reaction Ir(CH2CHCH2)(CO)3(g) + 7 H2O2(g) → Ir(s) + 3 CO2(g) + 3 CO(g) + 3/2 H2(g) + 8 H2O(g) by ωB97M(2) with measured sublimation enthalpies (remark: the same calculation in ωB97M-V missed its lab check) => ΔH_rxn(298 K) -21.28 eV
α-MoO3(010) (initially bare) at a coverage of 3.1 HCl/nm², lateral cell area of 1.29 nm² by r2SCAN+rVV10 (remark: a rebuilt layer, which a real surface needn't reach; the slab may be too thin) => avg. Bader partial charge, added Cl on 1 Mo -0.46 e, mean Cl-Mo bond length for added chlorine bonded to 1 Mo 2.373 angstrom
NH2NH adsorbate on molybdenum (321) with ethylbenzene preadsorbed at an areal density of 1.2 nm⁻², 1.67 nm² cell, PhEt: ethylbenzene by RPBE//rev-vdW-DF2 (remark: the same calculation in rev-vdW-DF2 missed its lab check on clean surfaces; the clean surface's cell may differ in width) => ΔE_ads relative to the clean surface (positive = weaker adsorption) 0.20 eV
hexagonal hafnium diboride (HfB2) (space group P6/mmm), Fe impurity, rich limits from the elemental reference phases or the onset of spontaneous vacancy formation, neglecting secondary compound phases by optB86b-vdW on r2SCAN geometries (remark: not checked against measurements; may not be converged with the cell's size; a moment differs between the k-meshes; this route is in doubt) => equilibrium activation energy for diffusion by the interstitial mechanism, relative to its most stable site (Hf-rich limit) 6.48 eV, equilibrium activation energy for diffusion by the interstitial mechanism, relative to its most stable site (B-rich limit) 8.07 eV
rhombohedral IGZO (ZnInGaO4) (space group R3m), As substituting for Ga, ordered structure, neutral charge state by HSE06 (partly with r2SCAN force constants) + T-matrix (remark: not checked against measurements; the real, disordered material conducts heat much less well) => lowest resonance frequency of phonon scattering from scattering phase shifts, sharp and broad resonances alike 2.0 THz
reaction Rh(Cp)* → Rh* + (Cp)* on Rh(100) by r2SCAN+rVV10//rev-vdW-DF2 (remark: the same calculation in rev-vdW-DF2 missed its lab check) => E_a from the adsorbed reactant 0.53 eV
In_3/F-TiN(111) (full F layer on the next N sites), no chemical reaction with the support by r2SCAN+rVV10 (remark: this method missed its lab check; a larger cell may hold a lower, longer shape; an idealized termination) => total energy difference, heaped or upright configuration minus flat-lying configuration 0.08 eV
organosilicate glass (SiCOH) with 25% of its bridges as Si-CH2-Si (Si32C16O48H32 model), reaction Si-C + H2S → Si-SH + H-C of one molecule with one Si-C bond, prior to cleavage of a single 1.85 Å Si–C bond chosen for a low-lying transition state, molecule next to it, target Si bearing 2 O and 2 C, departing C bearing 2 H and 2 Si at 106°, 111° and 114° to that bond by r2SCAN+rVV10 (remark: the glass is a bond-switching model) => Si–C distance (attacked atom to leaving atom) 1.85 angstrom, distance between the attacked Si and the S of the molecule 3.84 angstrom, distance between the attacking molecule's sulfur and the transferring hydrogen 1.35 angstrom, d(C_leaving–H_transferred) 3.16 angstrom
the reaction Al(N(CH3)2)Cl* → Al(N(CH3)2)* + Cl* on Al/Ru-terminated RuAl(110) by r2SCAN+rVV10//rev-vdW-DF2 (remark: this method puts whole depositions too far uphill; the slab's lower magnetic state isn't used) => reaction energy for separately adsorbed reactants and products 0.26 eV
Si2Cl6 adsorbed on Si-terminated Mo3Si(110) precovered with 14.8 O per nm², 1.35 nm² cell by optB88-vdW//rev-vdW-DF2 (remark: the same calculation in rev-vdW-DF2 missed its lab check on clean surfaces; the surface itself rearranges; the layer rearranges into a lower form than its reference; the layer has a lower arrangement that the search missed; it binds differently on the clean surface) => ΔE_ads relative to the clean surface (positive = weaker adsorption) 0.19 eV
gaseous Ga(NMe3), name: (trimethylamine)gallium by G0W0@ωB97X-D3(BJ)//ωB97X-D3(BJ) (remark: not checked against measurements) => binding energy of occupied level 7, counted from the highest, with levels of like energy grouped 13.9 eV, binding energy of occupied level 8, counted from the highest, with levels of like energy grouped 14.7 eV, binding energy of occupied level 9, counted from the highest, with levels of like energy grouped 16.6 eV, binding energy of occupied level 10, counted from the highest, with levels of like energy grouped 17.0 eV, binding energy of occupied level 11, counted from the highest, with levels of like energy grouped 20.4 eV, binding energy of occupied level 12, counted from the highest, with levels of like energy grouped 23.6 eV
a regular Si-O bond near the interface of SiO2 on the polar faces of GaN, 1.3 Å into the amorphous SiO2 from interface 1, the Ga face, (0001), of GaN against SiO2, total charge 0, reaction: Si-O + NH3 → Si-NH2 + H-O by HSE06 hybrid DFT (remark: one path at one site in one model; the molecule starts bonded to another atom; not checked against measurements) => formation energy of the initial state from the neutral site and gas-phase NH3 -1.34 eV